compound, functional, remark, reaction energy with each species adsorbed separately [eV]
reaction Ir(MeCp)* + O* → Ir(cyclo[C(CH2)CHCHCHCH])* + OH* on Ir(211), rev-vdW-DF2, this method puts whole depositions too far uphill, -0.68